With PET-MAD-S 1.6 (machine-learned potential), we obtain for Bi2CdZn3P2N8 in P1 (using the Zn3CdIn2P2N8 cell parameters) (remark: without LO-TO splitting) a highest phonon wavenumber at q = 0 (without LO–TO splitting) of 950 cm-1.

Calculations on Zn3MgSe2Te2 in P3m1 (6 GPa) with DFT-PBEsol (remark: without LO-TO splitting) yield a highest phonon wavenumber at q = 0 (without LO–TO splitting) of 351 cm-1.

With DFT-PBEsol, we obtain for Ta2Zr2SiGe in Imma (+1% isotropic strain within the (001) plane) (remark: without LO-TO splitting) a highest phonon wavenumber at q = 0 (without LO–TO splitting) of 346 cm-1.

Calculations on PtNiMo2Ti8 in I4/mmm (+1.5% isotropic strain within the (100) plane) with EAM (force field) (remark: without LO-TO splitting) yield a highest phonon wavenumber at q = 0 (without LO–TO splitting) of 290 cm-1.

Calculations on Al6GaBN8 in F-43m (6 GPa) with DFT-r2SCAN (remark: without LO-TO splitting) yield a highest phonon wavenumber at q = 0 (without LO–TO splitting) of 819 cm-1.

With PET-MAD-S 1.6 (machine-learned potential), we obtain for Sr4ZnIn in P4/mmm (remark: without LO-TO splitting) a highest phonon wavenumber at q = 0 (without LO–TO splitting) of 109 cm-1.

Calculations on Au3InSb in P-6m2 with DFT-PBEsol (remark: without LO-TO splitting) yield a highest phonon wavenumber at q = 0 (without LO–TO splitting) of 148 cm-1.

With r2SCAN+D3(BJ), we obtain for Al3GaP2As2 in Amm2 (+1.6% uniaxial strain along [100]) (remark: without LO-TO splitting) a highest phonon wavenumber at q = 0 (without LO–TO splitting) of 429 cm-1.

Calculations on NiTi2 in I4/mcm (using the Hf2Ni cell parameters) with DFT-PBEsol (remark: without LO-TO splitting) yield a highest phonon wavenumber at q = 0 (without LO–TO splitting) of 197 cm-1.

Calculations on RbLiPdF6 in P312 with DFT-PBEsol (remark: without LO-TO splitting) yield a highest phonon wavenumber at q = 0 (without LO–TO splitting) of 598 cm-1.

Calculations on CdCa2P2 in P3m1 with PET-OMat-S (machine-learned potential) (remark: without LO-TO splitting) yield a highest phonon wavenumber at q = 0 (without LO–TO splitting) of 301 cm-1.

With DFT-r2SCAN, we obtain for ZnPb2MgSe4 in P-42m (using the MgCd2ZnSe4 cell parameters) (remark: without LO-TO splitting) a highest phonon wavenumber at q = 0 (without LO–TO splitting) of 347 cm-1.

Calculations on CdAuCsSe2 in Cmme (-0.75% isotropic strain within the (001) plane) with DFT-r2SCAN (remark: without LO-TO splitting) yield a highest phonon wavenumber at q = 0 (without LO–TO splitting) of 228 cm-1.

With DFT-r2SCAN, we obtain for NiCuO2 in C2/m (-1% isotropic strain within the (001) plane) (remark: doubtful; without LO-TO splitting) a highest phonon wavenumber at q = 0 (without LO–TO splitting) of 546 cm-1.

With DFT-PBEsol, we obtain for Y4P3Sb in Cmmm (on the lattice of Y4As3Sb) (remark: without LO-TO splitting) a highest phonon wavenumber at q = 0 (without LO–TO splitting) of 274 cm-1.

Calculations on TaRb2SCl5 in I4mm with rev-vdW-DF2 (remark: without LO-TO splitting) yield a highest phonon wavenumber at q = 0 (without LO–TO splitting) of 464 cm-1.

With SevenNet-0 (machine-learned potential), we obtain for HfTiTaPd in P4mm (remark: doubtful: it relaxed to a cell whose proportions differ from the given one's by over 8%; without LO-TO splitting) a highest phonon wavenumber at q = 0 (without LO–TO splitting) of 200 cm-1.

With HSE12s, we obtain for MgCaSi in F-43m (remark: without LO-TO splitting) a highest phonon wavenumber at q = 0 (without LO–TO splitting) of 278 cm-1.

Calculations on Sr2SnI6 in C2/m (-1.5% biaxial strain in the (001) plane) with HSE06+D3(BJ) (remark: without LO-TO splitting) yield a highest phonon wavenumber at q = 0 (without LO–TO splitting) of 154 cm-1.

Calculations on B19 PtV (+0.8% strain applied along the [010] axis) with DFT-HSE06 (remark: without LO-TO splitting) yield a highest phonon wavenumber at q = 0 (without LO–TO splitting) of 246 cm-1.

Calculations on SnPb7Te8 in Fm-3m with DFT-PBEsol (remark: without LO-TO splitting) yield a highest phonon wavenumber at q = 0 (without LO–TO splitting) of 108 cm-1.

With DFT-HSE06, we obtain for AlGa4BN6 in R3 (2 GPa) (remark: without LO-TO splitting) a highest phonon wavenumber at q = 0 (without LO–TO splitting) of 818 cm-1.

Calculations on VTa4HfC6 in P-3m1 with PET-OMAD-S (machine-learned potential) (remark: without LO-TO splitting) yield a highest phonon wavenumber at q = 0 (without LO–TO splitting) of 696 cm-1.

With optB88-vdW, we obtain for SnGeSSe in Pmmn (remark: without LO-TO splitting) a highest phonon wavenumber at q = 0 (without LO–TO splitting) of 208 cm-1.